Calculated properties

| Crystal | Space group | Case | Functional | Workfunction [eV] |
|---|---|---|---|---|
| (100) Ag₃Sn surface | I4/mmm, No. 139 | 8.4 Å thick film | r²SCAN+D3(BJ)-ATM | 4.4 |